HSE06 gives AgNiCo$_{3}$Nb (R3m) (at 2 GPa) an average DOS within approximately ±0.2 eV of the Fermi level of 0.411 states/eV per atom, a spin polarization around the Fermi energy of -29.79 % and a largest on-site spin moment of 2.047 μ_B. vdW-DF-cx gives Pb$_{2}$ZnFeO$_{6}$ (R3) an average DOS within approximately ±0.2 eV of the Fermi level of 0.274 states/eV per atom, a spin polarization around the Fermi energy of -20.81 % and a largest on-site spin moment of 3.663 μ_B. MGGAC gives Nb2GaC MAX phase (P63/mmc) an average DOS within approximately ±0.2 eV of the Fermi level of 0.414 states/eV per atom. r2SCAN predicts that In$_{5}$CoLa (P4/mmm) has an average DOS within approximately ±0.2 eV of the Fermi level of 0.370 states/eV per atom. r2SCAN-L predicts that Co3Ni2 (P-3m1) has an average DOS within approximately ±0.2 eV of the Fermi level of 1.036 states/eV per atom, a spin polarization around the Fermi energy of -72.48 % and a largest on-site spin moment of 1.703 μ_B. WC gives Pb2CoVO6 (Fm-3m) (on the lattice of Pb2CoNbO6) an average DOS within approximately ±0.2 eV of the Fermi level of 0.511 states/eV per atom, a spin polarization around the Fermi energy of -46.07 % and a largest on-site spin moment of 2.614 μ_B. LDA gives GaAlNBi (Pmn2$_{1}$) an average DOS within approximately ±0.2 eV of the Fermi level of 0.300 states/eV per atom. LDA predicts that Ta2N (P-31m) (+1.5% biaxial strain in the (0001) plane, other dimensions held) has an average DOS within approximately ±0.2 eV of the Fermi level of 0.358 states/eV per atom, an energy difference ΔE with respect to the unstrained lattice of 12.11 meV/atom and an average in-plane normal stress (+ tensile, − compressive) of 9.878 GPa. AM05 gives TlCu$_{2}$Se$_{2}$ (I4/mmm) an average DOS within approximately ±0.2 eV of the Fermi level of 0.461 states/eV per atom. r2SCAN predicts that Cu$_{6}$AgGe (P-6m2) has an average DOS within approximately ±0.2 eV of the Fermi level of 0.280 states/eV per atom. SCAN predicts that CuPdV$_{2}$ (P4/mmm) (sheared by +4.5% between the [001] and [110] axes) has an average DOS within approximately ±0.2 eV of the Fermi level of 0.813 states/eV per atom, a Fermi-surface average of v$_{F}$ of 3.371 10⁵ m/s, an energy difference ΔE with respect to the unstrained lattice of 10.46 meV/atom and a shear stress σ$_{s}$ of 5.516 GPa. PBEsol predicts that PuCoC2 (Amm2) (+1.5% biaxial strain in the (001) plane) has an average DOS within approximately ±0.2 eV of the Fermi level of 1.796 states/eV per atom, a Fermi-surface average of v$_{F}$ of 0.801 10⁵ m/s, a spin polarization around the Fermi energy of 86.86 %, a largest on-site spin moment of 4.365 μ_B, an energy difference ΔE with respect to the unstrained lattice of 4.235 meV/atom and an average in-plane normal stress (+ tensile, − compressive) of 3.796 GPa. r2SCAN-L predicts that Al$_{5}$Ti$_{4}$Pt (P4/m) (-1.2% strain applied along the [001] axis) has an average DOS within approximately ±0.2 eV of the Fermi level of 0.600 states/eV per atom, an energy difference ΔE with respect to the unstrained lattice of 0.630 meV/atom and a longitudinal stress in uniaxial tension (+) or compression (−) of -0.710 GPa. LAK gives GaAl$_{2}$N$_{2}$As (I4mm) an average DOS within approximately ±0.2 eV of the Fermi level of 0.176 states/eV per atom. PBEsol predicts that V5W3 (P4/mmm) has an average DOS within approximately ±0.2 eV of the Fermi level of 1.085 states/eV per atom. PBEsol gives Ti$_{5}$Se$_{4}$ (I4/m) an average DOS within approximately ±0.2 eV of the Fermi level of 0.721 states/eV per atom, an arithmetic mean of the Voigt and Reuss shear moduli of 52.25 GPa, an aggregate Young's modulus Y (VRH) of 132.2 GPa, a C$_{11}$ of 146.4 GPa, a C$_{12}$ of 78.80 GPa and a C$_{13}$ of 55.82 GPa. r2SCAN predicts that Co2CuAl4 (R-3m) has an average DOS within approximately ±0.2 eV of the Fermi level of 0.302 states/eV per atom, an arithmetic mean of the Voigt and Reuss shear moduli of 92.63 GPa, an aggregate Young's modulus Y (VRH) of 230.4 GPa, a C$_{11}$ of 293.9 GPa, a C$_{12}$ of 102.3 GPa and a C$_{13}$ of 72.11 GPa. r2SCAN gives SnTiBa$_{2}$S$_{6}$ (P4mm) (-2.4% biaxial strain in (001), no Poisson relaxation) an average DOS within approximately ±0.2 eV of the Fermi level of 0.174 states/eV per atom, an energy difference ΔE with respect to the unstrained lattice of 15.20 meV/atom and an average in-plane normal stress (+ tensile, − compressive) of -3.972 GPa. WC gives InTiBr$_{6}$ (R-3) an average DOS within approximately ±0.2 eV of the Fermi level of 0.334 states/eV per atom. r2SCAN gives Mo4AlGeC2 (P-6m2) (-2.4% biaxial strain in the (10-10) plane) an average DOS within approximately ±0.2 eV of the Fermi level of 0.524 states/eV per atom, an energy difference ΔE with respect to the unstrained lattice of 19.24 meV/atom and an average in-plane normal stress (+ tensile, − compressive) of -9.942 GPa. SCAN+rVV10 gives B2 AlIr (Pm-3m) (ε$_{biax}$ = -0.75% in the (111) plane) an average DOS within approximately ±0.2 eV of the Fermi level of 0.227 states/eV per atom, an energy difference ΔE with respect to the unstrained lattice of 3.804 meV/atom and an average in-plane normal stress (+ tensile, − compressive) of -4.473 GPa. rVV10 gives MoWNbSe$_{6}$ (Cm) (at 2 GPa) an average DOS within approximately ±0.2 eV of the Fermi level of 0.435 states/eV per atom. r2SCAN predicts that Ti2V2C3 (R3m) (-2% biaxial strain in the (0001) plane) has an average DOS within approximately ±0.2 eV of the Fermi level of 0.415 states/eV per atom, an energy difference ΔE with respect to the unstrained lattice of 12.89 meV/atom and an average in-plane normal stress (+ tensile, − compressive) of -10.05 GPa. PBEsol predicts that Sc5SeS4 (Immm) has an average DOS within approximately ±0.2 eV of the Fermi level of 0.530 states/eV per atom, an arithmetic mean of the Voigt and Reuss shear moduli of 55.53 GPa, an aggregate Young's modulus Y (VRH) of 141.8 GPa, a ν$_{VRH}$ of 0.277, a polycrystalline longitudinal sound velocity of 6.635 km/s and a polycrystalline shear wave velocity of 3.687 km/s. HSE06 predicts that RuSn2 (Fm-3m) has an average DOS within approximately ±0.2 eV of the Fermi level of 0.645 states/eV per atom, a Fermi-surface average of v$_{F}$ of 6.958 10⁵ m/s, an arithmetic mean of the Voigt and Reuss shear moduli of 29.72 GPa, an aggregate Young's modulus Y (VRH) of 82.56 GPa, a C$_{11}$ of 166.9 GPa and a C$_{12}$ of 102.8 GPa. LDA predicts that SnAl$_{4}$Co$_{5}$ (P4/mmm) has an average DOS within approximately ±0.2 eV of the Fermi level of 0.474 states/eV per atom. r2SCAN+D3(BJ) predicts that TaZrHfS$_{6}$ (P3m1) (at 1 GPa) has an average DOS within approximately ±0.2 eV of the Fermi level of 0.283 states/eV per atom. PBEsol predicts that Cu$_{2}$LuSi (Cmcm) (ε$_{biax}$ = +2% in the (100) plane) has an average DOS within approximately ±0.2 eV of the Fermi level of 0.388 states/eV per atom, an energy difference ΔE with respect to the unstrained lattice of 6.276 meV/atom and an average in-plane normal stress (+ tensile, − compressive) of 3.524 GPa. MS-PBEl gives Ni$_{7}$Nb (Fm-3m) an average DOS within approximately ±0.2 eV of the Fermi level of 0.817 states/eV per atom, a spin polarization around the Fermi energy of -75.37 % and a largest on-site spin moment of 1.012 μ_B. rMS-RPBEl gives L10 RhV (at 6 GPa) an average DOS within approximately ±0.2 eV of the Fermi level of 1.027 states/eV per atom and a Fermi-surface average of v$_{F}$ of 4.555 10⁵ m/s. HISS gives Pt$_{5}$Co$_{2}$Fe (Cmmm) an average DOS within approximately ±0.2 eV of the Fermi level of 0.295 states/eV per atom, a spin polarization around the Fermi energy of -15.88 % and a largest on-site spin moment of 3.697 μ_B. BEEF-vdW gives In$_{2}$Os$_{2}$LaB (P4/mmm) an average DOS within approximately ±0.2 eV of the Fermi level of 0.382 states/eV per atom.